Simulation summary

Crystal, Symmetry, Case, Method, Remark, Result
ScGa3Al3N7, Cm, "Ge substituting for Al (site 2 of 3), 1 in 9", SOGGA, -, calculated largest energy gap near the Fermi level 2.483 eV; calculated E_gap (HOMO-LUMO) 0.000 eV
LaZrGe, P4/nmm, "neutral Ge vacancy, 24-atom cell, from the pure elements", DFT-HSE06, doubtful: it includes the strain energy of another functional's geometry, E_f 3.45 eV